| compound | space group | system | functional | remark | result |
|---|---|---|---|---|---|
| HfO2 (hafnium dioxide) | Pca2_1, #29 | La dopant on a Hf site (La_Hf), net spin 1 μB at charge 0 and 0 μB at charge -1 | HISS | the same atoms are lower as another defect; from an extrapolated curve; such barriers missed their lab check, and real ones can be far lower | classical barrier to electron trapping by the defect in charge state 0, from configuration-coordinate curves 1.90 eV |
| diamond cubic elemental silicon | Fd-3m, #227 | substitutional Se atom complexed with a substitutional Bi atom (Se_Si–Bi_Si), net spin 0 μB at charge +1 and 1 μB at charge 0 | HISS | it has rearranged away from the named sites; from an extrapolated curve; such barriers missed their lab check, and real ones can be far lower | classical barrier to electron trapping by the defect in charge state +1, from configuration-coordinate curves 0.05 eV |
| 4H-carborundum | - | interstitial C complexed with a Mg dopant on a Si site (C_i–Mg_Si), on the quasi-cubic site of Si, net spin 1 μB at charge -1 and 0 μB at charge -2 | DD-r2SCAN | such barriers missed their lab check, and real ones can be far lower | classical barrier to electron trapping by the defect in charge state -1, from configuration-coordinate curves 0.05 eV; non-radiative electron-capture barrier by Marcus theory, starting from charge state -1 0.04 eV; Marcus hole-capture barrier, q = -2 2.23 eV |